| crystal | space group | system | method | result | lab value |
|---|---|---|---|---|---|
| ZnGaAl | R-3m | - | DFT (PBEsol) | lattice constant a 4.215 Å; lattice constant c 20.64 Å; density 5.085 g/cm³; mean distance to the nearest neighbour 2.567 Å; shortest distance between two atoms 2.566 Å | - |
| kesterite CZGeSe | - | substitutional Pt impurity at the Cu site (site 1 of 2), 1 in 8 | DFT-LDA | lattice constant a 5.509 Å; lattice constant c 11.02 Å; mean distance from the doped site to its 4 nearest neighbours 2.422 Å; change in volume per atom 0.933 % | - |
| Ga₂TeSe | P3m1 | - | PBE+D3(BJ) | lattice constant a 3.937 Å; lattice constant c 16.16 Å; density 5.299 g/cm³; mean distance to the nearest neighbour 2.517 Å; mean spacing of the layers 8.079 Å | - |
| Zn₆S₅Se | P3m1 | substitutional Cd impurity at the Zn site (site 5 of 6), 1 in 18 | DFT (PBEsol) | lattice constant a 3.837 Å; lattice constant c 18.84 Å; mean distance from the doped site to its 4 nearest neighbours 2.521 Å; change in volume per atom 1.589 % | - |
| In₂GaP₃ | P3m1 | substitutional Si impurity at the P site (site 5 of 6), 16.7% Si | r2SCAN meta-GGA | lattice constant a 4.073 Å; lattice constant c 20.26 Å; mean distance from the doped site to its 4 nearest neighbours 2.525 Å; change in volume per atom 1.406 % | - |
| cubic perovskite potassium zinc trifluoride | Pm-3m | substitutional Cd impurity at the Zn site, 1 in 8 | DFT (PBE) | lattice constant a 4.166 Å; mean distance from the doped site to its 6 nearest neighbours 2.213 Å; change in volume per atom 2.835 % | - |
| Mg₂SnGeO₆ | R3 | - | DFT (PBE) | lattice constant a 5.181 Å; lattice constant c 14.04 Å | - |
| SrRuO₃ (monostrontium ruthenate) | Imma | substitutional Ca impurity at the Sr site, 1 in 6 | DFT (PBEsol) | lattice constant a 5.483 Å; lattice constant b 7.745 Å; lattice constant c 5.559 Å; mean distance from the doped site to its 5 nearest neighbours 2.385 Å; change in volume per atom -0.871 % | - |
| TaMo₂ReS₈ | Pmm2 | - | PBE+D3(BJ) | lattice constant a 3.163 Å; lattice constant b 12.10 Å; lattice constant c 5.479 Å | - |
| CdZn₅S₃Se₃ | Cm | - | DFT-LDA | lattice constant a 19.34 Å; lattice constant b 3.881 Å; lattice constant c 6.756 Å; density 5.094 g/cm³; mean distance to the nearest neighbour 2.356 Å; β of the conventional cell 96.75 ° | - |
| Hf₄TiC₂N₃ | Cm | substitutional Zr impurity at the Hf site (site 2 of 4), 1 in 12 | r2SCAN meta-GGA | lattice constant a 5.563 Å; lattice constant b 3.213 Å; lattice constant c 13.13 Å; mean distance from the doped site to its 6 nearest neighbours 2.327 Å; change in volume per atom 0.339 % | - |
| 3R-MoSSe | R3m | Cl substituting for Se, 14.3% Cl | PBE+D3(BJ) | lattice constant a 3.199 Å; lattice constant c 18.43 Å; mean distance from the doped site to its 3 nearest neighbours 2.491 Å; change in volume per atom -0.868 % | - |
| sapphire (aluminum(III) oxide) | - | - | DFT (PBEsol) | lattice constant a 4.775 Å; lattice constant c 13.01 Å; density 3.954 g/cm³; mean distance to the nearest neighbour 1.862 Å; mean distance from Al to its 6 nearest neighbours 1.918 Å | a = 4.765, c = 12.982 Å (sapphire), density = 4 g/cm³ (corundum, 298 K) |
| In₃SbBi₂ | Pmm2 | - | DFT (PBEsol) | lattice constant a 4.807 Å; lattice constant b 14.71 Å; lattice constant c 4.876 Å | - |
| In2PAs | R-3m | - | r2SCAN meta-GGA | lattice constant a 3.934 Å; lattice constant c 19.58 Å; density 6.370 g/cm³; mean distance to the nearest neighbour 2.776 Å; shortest distance between two atoms 2.755 Å | - |
| wurtzite magnesium telluride | - | substitutional Sb impurity at the Te site, 1 in 18 | DFT (PBEsol) | lattice constant a 4.548 Å; lattice constant c 7.475 Å; mean distance from the doped site to its 4 nearest neighbours 2.806 Å; change in volume per atom 0.201 % | - |
| MgCu₅S₆ | Cm | - | DFT (PBE) | lattice constant a 14.05 Å; lattice constant b 3.725 Å; lattice constant c 8.959 Å; β of the conventional cell 108.0 ° | - |
| Pt2CuAl | P4/mmm | - | r2SCAN meta-GGA | lattice constant a 3.970 Å; lattice constant c 3.493 Å | - |
| TaW | Cmmm | - | r2SCAN meta-GGA | lattice constant a 3.222 Å; lattice constant b 4.633 Å; lattice constant c 4.515 Å | - |
| La₂PbS₄ | I-42d | - | DFT (PBE) | lattice constant a 8.834 Å; lattice constant c 8.775 Å | - |
| 4H-SiC | P63mc | P substituting for C (site 2 of 2), under -1% of biaxial strain in the (0001) plane, 1 in 16 | DFT (PBE) | lattice constant a 3.063 Å; lattice constant c 10.33 Å; mean distance from the doped site to its 4 nearest neighbours 2.156 Å; change in volume per atom 1.750 % | - |
| Cd₅SeTe₄ | R3m | - | DFT (PBE) | lattice constant a 4.624 Å; lattice constant c 56.55 Å; density 5.479 g/cm³; mean distance to the nearest neighbour 2.808 Å; shortest distance between two atoms 2.686 Å | - |
| rutile TiO2 | P42/mnm | Ga substituting for Ti, under +1.2% of biaxial strain in the (001) plane, 1 in 8 | DFT (PBEsol) | lattice constant a 4.649 Å; lattice constant c 2.926 Å; mean distance from the doped site to its 6 nearest neighbours 1.996 Å; change in volume per atom 0.169 % | - |
| VCoSi | I-4m2 | substitutional Ta impurity at the vanadium site, under -1% of biaxial strain in the (001) plane (on the ordered crystal's own axes), 1 in 8 | DFT (PBEsol) | lattice constant a 3.753 Å; lattice constant c 5.462 Å; mean distance from the doped site to its 4 nearest neighbours 2.369 Å; change in volume per atom 1.034 % | - |